DFT results

compound & method & ideal work of separation (unrelaxed) [J/m2] & interlayer distance [Å] & contact work function [eV] & sheet-induced vacuum level shift [eV] \\
\hline
1L-WSi$_2$N$_4$/TiSe$_2$ interface & r2SCAN+rVV10 & 0.299 & 3.38 & 5.45 & -0.301 \\